Simulation summary

crystal & case & functional & remark & result \\
\hline
TiI4 on α-cristobalite SiO2(101) with 4.9 single silanols per nm² & undissociated, 0.61 molecules/nm² & r2SCAN+rVV10 & this method missed its lab check & adsorption energy (negative if bound) -0.73 eV \\
pyridine adsorbed on bare wurtzite ZnO(10-10) & undissociated, 0.75 molecules/nm² & rev-vdW-DF2//r2SCAN+rVV10 & - & adsorption energy (negative if bound) -1.38 eV \\
SiBrCl3 on the Si-terminated (110) surface of Mo5Si3 & - & rev-vdW-DF2 & this method missed its lab check & adsorption energy (negative if bound) -0.44 eV; formation energy (against HCl(g), SiH4(g), HBr(g) and H2(g)) -3.54 eV \\
Hdmpd adsorbed on Ru(0001) & Hdmpd: 2,4-dimethyl-1,3-pentadiene & RPBE//rev-vdW-DF2 & the same calculation in rev-vdW-DF2 missed its lab check & adsorption energy (negative if bound) -0.38 eV; formation energy (against CH4(g) and H2(g)) 6.87 eV \\